At the HISS level, CaInAlCl$_{6}$ (P312) shows an atomic volume of 29.8 Å3/atom.
At the LDA level, InGa$_{3}$Te$_{3}$Se (P3m1) (+1.5% biaxial strain in the (0001) plane) shows an atomic volume of 29.3 Å3/atom.
At the HSE06 level, SrPb$_{2}$SnO (P4/mmm) shows a K$_{0}$ of 55 GPa.
At the r2SCAN+SOC level, Au2InAlS2Se2 (P1) (remark: doubtful: it includes the strain energy of another functional's geometry) shows an E$_{form}$ of -0.55 eV atom⁻¹.
At the PBEsol level, CrIn$_{2}$SbO$_{8}$ (Cmmm) shows an atomic volume of 11.7 Å3/atom.
According to r2SCAN, TiTa$_{3}$Zr$_{2}$N$_{6}$ (R32) has an electronic density of states near the Fermi level (within about 0.4 eV) of 0.385 states/eV per atom.
At the PBEsol level, Cd$_{2}$ZnSeTeS (Cc) shows an E$_{form}$ of -0.55 eV atom⁻¹.
According to LAK, Mo6B2Ge (P312) (remark: doubtful: it includes the strain energy of another functional's geometry) has an E$_{form}$ of 0.22 eV atom⁻¹.
At the PBEsol level, In$_{3}$As$_{2}$S (P$\bar{3}$m1) shows a wavenumber of the lowest-lying optical phonon at the Brillouin zone centre (negative if imaginary) of 66.91 cm^-1.
At the r2SCAN level, GeSi$_{6}$C (R3m) (+1.6% uniaxial strain along [1-100]) shows a cell parameter along the c axis of 36.41 angstrom, a ρ of 2.869 g/cm3, a nearest-neighbor distance averaged over all atoms of 2.196 angstrom, a minimum first-shell coordination distance d$_{min}$ of C of 1.899 angstrom, a largest C–ligand distance in the first coordination shell of 1.899 angstrom and an avg. transverse strain ε$_{T}$ of -0.323 %.
According to Hartree-Fock+SOC, Zn$_{2}$GaBiO$_{6}$ (R3) has an atomic volume of 10.8 Å3/atom.
At the r2SCAN+rVV10 level, Mg$_{9}$InGa$_{2}$ (P4/mmm) shows an electronic density of states near the Fermi level (within about 0.4 eV) of 0.373 states/eV per atom.